Task: estimate the r2SCAN ΔSCF on r2SCAN+rVV10 geometries result for a surface Ta atom (bonded to 5 N, and to N of the adsorbate; 0.1 Å below the adsorbate-free surface's top heavy atom) beside intact adsorbed N2O on bare cubic TaN(100), distorted (coverage 0.65 per nm²) (remark: its lab check passed, but had no case like this; the thin slab distorts; the surface is metastable, as it has a lower form; the slab is probably too thin, so it may be 0.4 eV off; its calibration, in a metal, may not carry over; at best metastable, as a reacted form is lower).
Answer: Ta 4f7/2 core-electron binding energy (CEBE) from E_F on a scale anchored to one measured line 24.32 eV

Q: What does RPBE//rev-vdW-DF2 give for the elementary step HCO* → CO* + H* on the Si-terminated (011) surface of IrSi (axes b < a < c)?
A: The forward activation barrier from the adsorbed reactant is 0.89 eV.